First-principles data

Formula; Space group; System; Functional; Remark; Formation energy [eV]
monoclinic ordered Si0.75Ge0.25O2; C2, No. 5; neutral Si-site vacancy (V_Si) (site 1 of 2), 24-atom simulation cell, with respect to the elemental phases; DFT (r2SCAN); -; 16.04
Mo4SSe7; Pm; neutral S-on-Se antisite (site 4 of 7), 24-atom cell, from the pure elements; revTPSS; doubtful: it includes the strain energy of another functional's geometry; -0.25
rhombohedral ordered Mg0.2Zn0.8O; R-3m, No. 166; neutral O-site vacancy (V_O) (site 1 of 3), 40-atom simulation cell, with respect to the elemental phases; DFT-PBEsol; -; 5.21
orthorhombic Ta2HfGe6; C222, No. 21; neutral Ge-site vacancy (V_Ge) (next to 5 Ge, 3 Hf and 2 Ta), 36-atom simulation cell, with respect to the elemental phases; DFT (LDA); doubtful: it includes the strain energy of another functional's geometry; 2.11
hexagonal ordered W0.75Mo0.25Se2; P-6m2, No. 187; neutral Se-site vacancy (V_Se) (site 1 of 4), 36-atom simulation cell, with respect to the elemental phases; MACE-MPA-0+D3(BJ) (machine-learned potential); -; 3.07
O3-RhNaO2; -; neutral Na-site vacancy (V_Na), 28-atom simulation cell, with respect to the elemental phases; DFT-PBEsol; -; 1.97
orthorhombic ordered W0.75Mo0.25S2; Pmm2, No. 25; neutral W-site vacancy (V_W) (site 3 of 3), 24-atom simulation cell, with respect to the elemental phases; rev-vdW-DF2; -; 6.21
AgGaSn2O6; R3; neutral Ga-on-Ag antisite, 40-atom cell, from the pure elements; DFT-PBE; -; -1.47
rhombohedral Pb3MgSe4; R-3m, No. 166; neutral Pb self-interstitial (Pb_i), 32-atom simulation cell, with respect to the elemental phases; DFT (r2SCAN); -; 3.20
trigonal ordered Si0.5Ge0.5; P3m1, No. 156; neutral Si-site vacancy (V_Si) (next to 4 Si), 32-atom supercell, Ge-rich conditions; DFT (LDA); doubtful: it includes the strain energy of another functional's geometry; 3.52
trigonal Al3PAs2; P3m1, No. 156; neutral antisite P on the As sublattice (P_As) (site 1 of 2), 54-atom simulation cell, with respect to the elemental phases; DFT (r2SCAN); doubtful: it includes the strain energy of another functional's geometry; -0.17
low quartz (SiO2); -; neutral Si-site vacancy (V_Si), 27-atom supercell, Si-rich conditions; PET-OMat-S (machine-learned potential); -; 15.92
rhombohedral ordered Zn0.5Cd0.5Te; R3m, No. 160; neutral Te-site vacancy (V_Te) (next to 3 Cd and 1 Zn), 28-atom simulation cell, with respect to the elemental phases; WC; doubtful: it includes the strain energy of another functional's geometry; 2.47
rhombohedral Cd6Se5Te; R3, No. 146; neutral Se-site vacancy (V_Se) (site 3 of 3), 24-atom simulation cell, with respect to the elemental phases; SevenNet-l3i5+D3(BJ) (machine-learned potential); -; 2.66
tetragonal Mn2ZnSe4; I4_1/amd, No. 141; neutral antisite Mn on the Zn sublattice (Mn_Zn), 28-atom simulation cell, with respect to the elemental phases; MS2; doubtful: it includes the strain energy of another functional's geometry; 0.14
hexagonal ordered CuIn0.5Ga0.5O2; P-6m2, No. 187; neutral antisite Cu on the In sublattice (Cu_In), 48-atom simulation cell, with respect to the elemental phases; DFT-PBE; -; 2.29
HfTi3O8; Pm; neutral O vacancy (site 6 of 8), 24-atom cell, from the pure elements; DFT-PBE; -; 6.16
ZrTa3C4; Pm-3m; neutral C vacancy (next to 6 Ta), 32-atom cell, from the pure elements; DFT-PBEsol; -; 0.24
hexagonal AlTi; P-6m2, No. 187; neutral Al-site vacancy (V_Al), 36-atom supercell, Al-rich conditions; revTPSS; doubtful: it includes the strain energy of another functional's geometry; 2.71
orthorhombic NbTaO5; Pmm2, No. 25; neutral O-site vacancy (V_O) (site 2 of 7), 28-atom simulation cell, with respect to the elemental phases; SevenNet-l3i5 (machine-learned potential); -; 4.86
rock-salt NbC; Fm-3m; neutral N interstitial, 32-atom cell, from the pure elements; MACE-MPA-0 (machine-learned potential); -; 3.09
In2Ga2AlAs5; R3m; neutral Al-on-In antisite (site 1 of 2), 40-atom cell, from the pure elements; revPBE; doubtful: it includes the strain energy of another functional's geometry; -0.76
Mo2SSe3; P-3m1; neutral S vacancy, 36-atom cell, from the pure elements; optB88-vdW; doubtful: it includes the strain energy of another functional's geometry; 3.25
InAlP2; R3m; neutral Al vacancy (site 3 of 4), 48-atom cell, from the pure elements; r2SCAN+D3(BJ)-ATM; doubtful: it includes the strain energy of another functional's geometry; 5.42
trigonal TiSTe; P3m1, No. 156; neutral antisite Te on the Ti sublattice (Te_Ti), 27-atom simulation cell, with respect to the elemental phases; PBE+D3(BJ); -; 4.30
cubic PtTiSi; F-43m, No. 216; neutral antisite Ti on the Pt sublattice (Ti_Pt), 24-atom simulation cell, with respect to the elemental phases; DFT (r2SCAN); doubtful: it includes the strain energy of another functional's geometry; 4.82
NbWB4; P-6m2; neutral B vacancy (site 5 of 6), 48-atom cell, from the pure elements; DFT-PBE; -; -0.25
rucklidgeite (Bi2PbTe4); -; neutral Pb-site vacancy (V_Pb), 28-atom simulation cell, with respect to the elemental phases; PET-OMAD-S (machine-learned potential); doubtful: it includes the strain energy of another functional's geometry; 1.57
CrHf2CN2; P3m1; neutral C-on-N antisite (next to 6 Hf), 24-atom cell, from the pure elements; MACE-MPA-0 (machine-learned potential); -; 1.42
Ga2SeS; P63mc; neutral Se-on-Ga antisite (next to 1 Ga and 3 Se), under -1.5% of biaxial strain in the (0001) plane, 32-atom cell, from the pure elements; DFT (r2SCAN); doubtful: it includes the strain energy of another functional's geometry; 2.95
trigonal ordered In0.25Ga0.75S; P3m1, No. 156; neutral Ga-site vacancy (V_Ga) (site 1 of 3), 32-atom simulation cell, with respect to the elemental phases; r2SCAN+D4; -; 3.69
rhombohedral CrLiSSe; R3m, No. 160; neutral Li self-interstitial (Li_i), 28-atom simulation cell, with respect to the elemental phases; RPBE; doubtful: it includes the strain energy of another functional's geometry; 0.20